(010) monoclinic potassium pentaselenide surface [C2/m], 12.4 Å thick film; LDA; calculated smallest direct gap: 0.766 eV
RaMg2S3 [Immm], (010) surface, 10.4 Å film; HSE06; calculated smallest direct gap: 3.315 eV
K2CdGeSe4, (100) film, film thickness ~8 Å, plane indexed on the ordered lattice, S replacing the outermost Se atoms; PBEsol; calculated smallest direct gap: 1.754 eV
MgY2Te4 [C2/m], (110) surface, 12.2 Å film; HISS; calculated smallest direct gap: 2.501 eV
SrSn2Se3, (010) film, ~11 Å thick, indexed on the ordered crystal's axes; HSE12; calculated smallest direct gap: 1.547 eV
(001) orthorhombic MgH2OCl2 surface [Pnma], 11.3 Å thick film; r2SCAN; calculated smallest direct gap: 3.130 eV
RbSrCl3 [Pnma]; HISS; calculated smallest direct gap: 7.360 eV
Ca3Ga2Ge4 [C2/m], (010) surface, 4.1 Å film; HISS; calculated smallest direct gap: 0.360 eV